tetragonal ordered PbS0.2Se0.8 (I4/mmm, tetragonal) by DFT-PBE => hole effective mass (harmonic mean over directions) 0.116 mₑ
SrPbZrTiO6 (F-43m), +2.4% biaxial strain in the (001) plane by DFT-PBE => cell volume per atom 13.9 Å3/atom